Calculated properties

HSE06 (relaxed in HSE06) run on F_O in amorphous Ga-Zn oxide (Ga:Zn = 1:1), O site originally coordinated by Ga (1.79 Å) and two Zn (1.90, 1.95 Å), EF at the CBM, referenced to ½F2 and ½O2 (remark: a learned potential made the glass; not checked against measurements; one site in one model) finished: energy of formation for charge state +1 = -0.25 eV
DFT (LDA) run on wurtzite ZnO alloyed with Cd at 50% of the cation sites, fully relaxed, one Zn24Cd24O48 SQS, uniform switching through the layered hexagonal (P6_3/mmc) structure (remark: not checked against measurements) finished: ferroelectric switching barrier = 71.5 meV per formula unit, end-point energy difference of the switching path (final minus initial) at fixed dopant arrangement = 0.4 meV per formula unit
HSE06 (partly with r2SCAN force constants) + T-matrix and Boltzmann transport run on wurtzite AlN (P63mc), Mo on Al's site, charge +1, 2 unpaired electrons, no free-carrier scattering, averaged over directions (remark: the same calculation in r2SCAN missed its lab check on dopants that give free carriers; the defect's scattering is probably a little low; leaves out scattering by the defect's spin or reorientation) finished: threshold defect concentration (10% decrease in lattice thermal conductivity κ_lat, 300 K) = 2.7e+18 cm^-3, threshold defect concentration (50% decrease in lattice thermal conductivity κ_lat, 300 K) = 5.3e+19 cm^-3
harmonic transition-state theory on r2SCAN+rVV10//rev-vdW-DF2 run on CH2CH* → CH2* + CH* on the Si-terminated ZrSi2(021) surface (c < a < b) (remark: the same calculation in rev-vdW-DF2 missed its lab check on barriers) finished: log10 of the forward rate coefficient in s⁻¹ at 200 °C = 3.0, log10 of the forward rate coefficient in s⁻¹ at 300 °C = 4.8, log10 of the forward rate coefficient in s⁻¹ at 400 °C = 6.0, log10 of the reverse reaction rate per site in s⁻¹ at unit coverages and 300 °C = 1.5